Computed values

Calculations on zircon-type ZrSiO4 with HSE06 yield an optical birefringence at a wavelength of 248 nm based on the HSE06 electronic structure of 0.065 and a refractive index n at 248 nm from the HSE06 band structure of 2.04.